Calculated properties

compound & space group & case & method & remark & result \\
\hline
hexagonal La2O3 & #164 & N_i & DFT-r2SCAN & the spin is unsure; a lower state may be missing & local moment on the N atom (charge +1, in its PAW sphere) 0.86 μB; local moment on the N atom (charge 0, in its PAW sphere) 0.46 μB \\
HfZrO4 & #2 & N_O, ordered alloy, Wyckoff 2i, site environment 1 Hf + 2 Zr + 1 O, d_avg = 2.20 Å & DFT-r2SCAN & - & local moment on the N atom (charge +2, in its PAW sphere) 0.54 μB; local moment on the N atom (charge 0, in its PAW sphere) 0.53 μB \\
wurtzite CdS & #186 & N_S & r2SCAN+rVV10 & the spin is unsure; this charge state isn't settled & local moment on the N atom (charge +3, in its PAW sphere) 0.79 μB; local moment on the N atom (charge +2, in its PAW sphere) 0.35 μB; local moment on the N atom (charge 0, in its PAW sphere) 0.33 μB \\